Task: estimate the r²SCAN result for an O atom (bonded to 3 In and 1 Ga; 3.23 Å from the defect) at an O vacancy (charge 0; the missing O was bonded to 2 In and 1 Ga; nearest metals Ga at 1.6 Å, In at 1.8 Å, In at 2.4 Å, Ga at 3.3 Å and Zn at 3.4 Å) in InGaZnO4 (amorphous, quench rate = 3 K/ps) (remark: not checked against measurements; a learned potential made the glass; with the core hole its sign may differ).
Answer: O 1s XPS binding energy shift (initial-state approximation) referenced to the mean of all O sites in the defect-free film 0.06 eV and initial-state ΔBE(O 1s) vs. the same atom without the defect -0.16 eV